We ran RPBE//rev-vdW-DF2 on CH3CHCH adsorbed on Si-terminated C49-TiSi2(021) (axes a < c < b) (remark: the same calculation in rev-vdW-DF2 missed its lab check) and found that its ΔE_form (ref. CH₄(g) and H₂(g)) is 2.90 eV. We ran hybrid DFT (HSE06) on interstitial O in amorphous Ga-Zn oxide (Ga:Zn = 2:1) (at a site where it rests at charge 0 as a peroxide ion, with O bonded to Zn at 1.94 Å, Ga at 2.20 Å, and O bonded to Ga at 1.90 Å, Zn at 2.00 Å, Fermi level at the conduction band minimum, against ½O2) (remark: a learned potential made the glass; not checked against measurements, and a related check on crystals missed; a single hole may be bound too weakly; one site in one model) and found that its formation energy of the defect in the -1 charge state is 0.25 eV. We ran HISS on an O vacancy near the interface of amorphous SiO2 on amorphous InGaZnO4 (5.6 Å into the amorphous SiO2 from interface 2, at a site bonded to 2 Si, Fermi level at the VBM of amorphous InGaZnO4, against O2 molecules) (remark: one site in one model; not converged with the cell's size; not checked against measurements) and found that its formation energy, charge state +2 is -0.78 eV. We ran RPBE//rev-vdW-DF2 on Mo(NH3)Cl adsorbed on Mo/N-terminated β-Mo2N(001) (remark: the same calculation in rev-vdW-DF2 missed its lab check) and found that its E_f (vs. Mo(s), HCl(g), NH₃(g), H₂(g)) is -0.62 eV. We ran r²SCAN+rVV10//rev-vdW-DF2 on CH₃CHOH* on F-precovered Mo(110), 10.7 F nm⁻² (supercell area of 1.12 nm²) (remark: the same calculation in rev-vdW-DF2 missed its lab check on clean surfaces; the layer rearranges into a higher form than its reference, and a lower one may exist; the layer has a lower arrangement that the search missed) and found that its energy of formation from CH₄(g), H₂O(g) and H₂(g) is 1.21 eV and its E_ads − E_ads(clean surface), positive if weaker is 0.18 eV. When Si(CH3)(OCH(CH2N(CH3)2)(CH3)) adsorbed on Cu(111) is calculated with r²SCAN+rVV10//rev-vdW-DF2 (remark: the same calculation in rev-vdW-DF2 missed its lab check), the formation energy referenced to gas-phase CH₄, SiH₄, H₂O, NH₃ and H₂ is 3.20 eV. When Ti(N(CH3)2) adsorbed on Si-terminated TiSi(210) (axes b < c < a) is calculated with rev-vdW-DF2 (remark: this method missed its lab check), the E_f (vs. Ti(s), CH₄(g), NH₃(g), H₂(g)) is 1.28 eV. When nitrogen incorporated in place of oxygen in an amorphous oxide of In, Ga and Zn in the atomic ratio 3:1:2 (O site, originally CN = 3 with r(O–Zn) = 1.93, 1.94 Å and r(O–In) = 2.05 Å, EC − EF = 0, w.r.t. ½N₂ and ½O₂) is calculated with hybrid DFT (HSE06) (remark: a learned potential made the glass; not checked against measurements, and a related check on crystals missed; a single hole may be bound too weakly; one site in one model), the formation energy of the defect in the 0 charge state is 4.61 eV. When an interstitial N₂ molecule in amorphous In-Ga-Zn oxide (In:Ga:Zn = 5:1:3) (at a site beside a void where it rests at charge 0 as an N2 molecule, with N bonded to Zn at 2.18 Å, and N bonded to In at 2.53 Å, Fermi level at the conduction band minimum, against N2 gas) is calculated with DD-PBE0 (remark: a learned potential made the glass; not checked against measurements; without dispersion; one site in one model), the formation energy of the defect in the 0 charge state is 1.79 eV. When CH₃CHCH₂N(CH₃)CH₃* on Al-terminated θ-CuAl₂(001) is calculated with rev-vdW-DF2 (remark: this method missed its lab check), the energy of formation from CH₄(g), NH₃(g) and H₂(g) is 2.89 eV. We ran optB88-vdW//rev-vdW-DF2 on CH₃NC(CH₂)NCH₃ on Si-terminated CoSi₂(111) with 5.4 Cl atoms per nm² preadsorbed (supercell area of 1.12 nm²) (remark: the same calculation in rev-vdW-DF2 missed its lab check on clean surfaces; the surface itself rearranges; the layer has a lower arrangement that the search missed) and found that its energy of formation from CH₄(g), NH₃(g) and H₂(g) is 2.75 eV and its E_ads − E_ads(clean surface), positive if weaker is -0.74 eV. When a substitutional fluorine impurity (F_O) in an amorphous oxide of In and Zn in the atomic ratio 2:1 (site: O, original coordination: 2 Zn (2.07, 2.10 Å) + 2 In (2.17, 2.32 Å), Fermi level: CBM, reference states: ½F₂ and ½O₂) is calculated with hybrid DFT (HSE06) (remark: a learned potential made the glass; not checked against measurements; one site in one model; in a larger cell the conduction band may take its electrons; includes a lasting rearrangement of the glass), the formation energy of the defect in the -1 charge state is 1.28 eV. We ran RPBE//rev-vdW-DF2 on adsorbed Co(CO)₃ on Co(0001) (remark: the same calculation in rev-vdW-DF2 missed its lab check; a ligand is bound by another atom than usual) and found that its E_f (vs. Co(s), CH₄(g), H₂O(g), H₂(g)) is 5.65 eV. When Ru(CH₃C(CH₂)C(CH₂)CH₂)(CO)₃ on Ru(101̄5) is calculated with rev-vdW-DF2 (remark: this method missed its lab check; some starts fell apart, so it may be short-lived), the E_f (vs. Ru(s), CH₄(g), H₂O(g), H₂(g)) is 6.77 eV. We ran rev-vdW-DF2 on cyclo[CH2CH2CHCHCH] adsorbed on Al-terminated γ-TiAl(110) (remark: this method missed its lab check) and found that its ΔE_form (ref. CH₄(g) and H₂(g)) is 4.77 eV. When adsorbed CH₂C(O)CHC(CH₂)O on Ni(111) is calculated with rev-vdW-DF2 (remark: this method missed its lab check), the energy of formation from CH₄(g), H₂O(g) and H₂(g) is 5.24 eV.